Calculated properties

RaBePO4F (010) surface (Cc) by r²SCAN+rVV10 → semilocal electron affinity χ = E_vac − E_C 0.87 eV, semi-local DFT ionization potential (IP) 7.51 eV
NiY2BaO5 (013) surface (Immm) by r²SCAN+U+rVV10 (remark: from the mean of two faces 0.6 eV apart; about 1.0 eV more on a face of like energy) → semilocal electron affinity χ = E_vac − E_C 1.94 eV, semi-local DFT ionization potential (IP) 4.56 eV
Ca5In2Sb6 (Pbam), (110) surface by r²SCAN+rVV10 (remark: about 1.0 eV more on a face of like energy) → semilocal electron affinity χ = E_vac − E_C 3.13 eV, semi-local DFT ionization potential (IP) 3.45 eV
Al2Te4O11 (P21/c), (10-2) surface by r2SCAN → semilocal electron affinity χ = E_vac − E_C 2.42 eV, semi-local DFT ionization potential (IP) 5.70 eV